Simulation summary

With harmonic transition-state theory on RPBE//rev-vdW-DF2, we obtain for the reaction SiH2Cl2* → SiH2Cl* + Cl* on Si-terminated C54-TiSi2(111) precovered with 3.7 N(CH3)2 per nm² (1.36 nm² cell) (remark: the layer rearranges into a higher form than its reference, and a lower one may exist) a log10 of the reverse reaction rate per site in s⁻¹ at unit coverages and 300 °C of 0.4 and a log10 of the reactive sticking probability at 300 °C, assuming no blocking by the layer of -21.8.

Calculations on the reaction Mo(PhEt)2* → Mo(cyclo[C(CHCH3)CHCHCHCHCH])(PhEt)* + H* on Mo(321) (PhEt: ethylbenzene) with harmonic transition-state theory on r2SCAN+rVV10//rev-vdW-DF2 (remark: the same calculation in rev-vdW-DF2 missed its lab check on barriers; close to its periodic image, so may depend on the cell's size) yield a log10 of the reverse reaction rate per site in s⁻¹ at unit coverages and 300 °C of 1.3.